First-principles data

Bi2SbAs in R-3m, 121Sb Mössbauer spectrum / r2SCAN+rVV10 / Sb isomer shift relative to InSb: -1.38 mm/s / Sb quadrupole interaction eQV_zz: -0.88 mm/s / antimony electric field gradient (V_zz): 2.02 ×10²¹ V/m² / (V_xx − V_yy)/V_zz at the Sb site: 0.00
Ca2AuSb in P4/mmm, 121Sb Mössbauer spectrum / r2SCAN+rVV10 / Sb isomer shift relative to InSb: 0.34 mm/s / Sb quadrupole interaction eQV_zz: -2.69 mm/s / antimony electric field gradient (V_zz): 6.14 ×10²¹ V/m² / (V_xx − V_yy)/V_zz at the Sb site: 0.00
Fr₅AgSb₂ in R-3m, 121Sb Mössbauer spectrum / r2SCAN+rVV10 / Sb isomer shift relative to InSb: 0.72 mm/s / Sb quadrupole interaction eQV_zz: -3.16 mm/s / antimony electric field gradient (V_zz): 7.21 ×10²¹ V/m² / (V_xx − V_yy)/V_zz at the Sb site: 0.00
Ba₅Sb₂O₉(O₂) in C2/c, 121Sb Mössbauer spectrum / r2SCAN meta-GGA / Sb isomer shift relative to InSb: 7.50 mm/s / Sb quadrupole interaction eQV_zz: -1.78 mm/s / antimony electric field gradient (V_zz): 4.05 ×10²¹ V/m² / (V_xx − V_yy)/V_zz at the Sb site: 0.34
Ca4SbAsI2 in P2/m, 121Sb Mössbauer spectrum / r2SCAN+rVV10 / Sb isomer shift relative to InSb: 1.68 mm/s / Sb quadrupole interaction eQV_zz: -1.92 mm/s / antimony electric field gradient (V_zz): 4.37 ×10²¹ V/m² / (V_xx − V_yy)/V_zz at the Sb site: 0.78
Ca₂Sb₂O₆(O₂) in P-1, 121Sb Mössbauer spectrum / r2SCAN meta-GGA / Sb isomer shift relative to InSb: 7.58 mm/s / Sb quadrupole interaction eQV_zz: 5.12 mm/s / antimony electric field gradient (V_zz): -11.7 ×10²¹ V/m² / (V_xx − V_yy)/V_zz at the Sb site: 0.45
LaZrSb in P4/nmm, 121Sb Mössbauer spectrum / r2SCAN+rVV10 / Sb isomer shift relative to InSb: 1.82 mm/s / Sb quadrupole interaction eQV_zz: -0.55 mm/s / antimony electric field gradient (V_zz): 1.26 ×10²¹ V/m² / (V_xx − V_yy)/V_zz at the Sb site: 0.00
Ba₂Ir₄Sn₃Sb in P-4m2, 121Sb Mössbauer spectrum / r2SCAN meta-GGA / Sb isomer shift relative to InSb: 1.40 mm/s / Sb quadrupole interaction eQV_zz: 5.42 mm/s / antimony electric field gradient (V_zz): -12.4 ×10²¹ V/m² / (V_xx − V_yy)/V_zz at the Sb site: 0.00